Computed values

With r²SCAN, we obtain for orthorhombic Ba3Ga2Ge2 in Immm (-2.4% (001) biaxial strain) a longest distance from Ge to its first shell of neighbours of 2.547 Å and a strain normal to the (001) plane of 1.678 %.
With HSE06, we obtain for tetragonal TaPd2In in P4/mmm a lowest optical phonon at the zone centre (negative if imaginary) of 71.94 cm⁻¹.